hexagonal boron nitride, defect pair of aluminum at the boron position and aluminum at the boron position, at the measured lattice, charge +1, spin 1/2, about C2 symmetry, nucleus: B with 3 N at 1.43 to 1.47 Å, 3.89 Å from the atom with the most spin, mean of 2 alike | hybrid DFT (HSE06) (remark: in a test radical the isotropic part was over 25% off the all-electron value) | smallest-magnitude principal value of the ¹¹B hyperfine tensor 0.42 MHz | middle ¹¹B hyperfine tensor eigenvalue (ordered by magnitude) 0.89 MHz | ¹¹B principal hyperfine component Azz (largest in magnitude) 4.92 MHz | core contribution to A_iso(¹¹B) -0.38 MHz